First-principles data

r2SCAN+rVV10//rev-vdW-DF2 predicts that bond cleavage in adsorbed SiH₃ yielding SiH₂* + H* on the Mo/Si termination of tetragonal MoSi₂(110) (remark: the same calculation in rev-vdW-DF2 missed its lab check) has an intrinsic activation energy of the surface step, from the adsorbed reactant of 0.22 eV.
optB88-vdW//rev-vdW-DF2 gives the reaction AlHF* → AlH* + F* on Ru(0001) (remark: this method puts whole depositions too far uphill) a reaction energy for separately adsorbed reactants and products of 1.78 eV.
RPBE gives NbRh (space group P2/m) (remark: not checked against measurements; the lattice has imaginary phonons at 295 K in one or more functionals) a ballistic conductance per unit area across the (111) plane of 1.01 ×10¹⁵ S/m² and an average Sharvin conductance per unit area over all plane orientations of 0.951 ×10¹⁵ S/m².
HSE06 gives a vacancy of Hf next to a vacancy of O in monoclinic HfO2 (space group P21/c) (charge -1, spin 1/2, on the O site with 3 Hf at a mean 2.08 Å, about C1 symmetry, nucleus: O with 3 Hf at 2.04 to 2.11 Å, 2.55 Å from the atom with the most spin) (remark: this charge is never the stable one) a ¹⁷O isotropic hyperfine coupling constant of -2.98 MHz, an anisotropic part b of the ¹⁷O hyperfine interaction (A∥ = a_iso + 2b) of -3.26 MHz, a net spin within the atom's Voronoi cell of 0.015 electrons, a s-orbital spin population in the atom's PAW sphere of 0.001 electrons and a local p-channel spin population (PAW-sphere projection) of 0.015 electrons.
HSE06 on r2SCAN+rVV10 geometries gives Zn₀.₆₇Mg₀.₃₃O, layered hexagonal, buckling suppressed by constraint, Y dopant on 4.17% and compensating V_cation on 2.08% of cation sites (stress-free, one quasi-random Zn29Mg16Y2O48 cell) (remark: this method missed its lab check) a calculated E_gap (counting any defect levels) of 3.20 eV.
LDA gives TiO₂ (rutile phase, 8-f.u. supercell, 1 Ti replaced with Sn) ((101) film clamped to the lattice of RuO2, space group P-1) (remark: not checked against measurements; for one orientation of the dopants) a strain energy relative to the unstrained cell of 30.6 meV per formula unit, a mean of the two in-plane principal stresses (tension taken as positive) of -7.8 GPa, a strain applied to the film plane via the basal-plane lattice parameter (tension positive) of -3.22 % and an in-plane strain imposed via lattice parameter c (positive = tensile) of 4.21 %.
LC-ωPBE predicts that a near-interface C dangling bond backed by three Si, Al₂O₃ on 4H-SiC(0001) (0.9 Å into the 4H-SiC from interface 2, the C face, (000-1), of 4H-SiC against Al2O3, total charge 0, reaction: C• + H2 → C-H + H) (remark: one path at one site in one model; the released atom ends up bonded, not free; the same calculation in HSE06 missed its lab check) has an Ea (forward) of 0.09 eV.
ωB97M-V without VV10//ωB97X-D3(BJ) gives gaseous OsCl4 (name: osmium tetrachloride) (remark: a ground state's spin is unsure) a dipole moment of 0.00 D.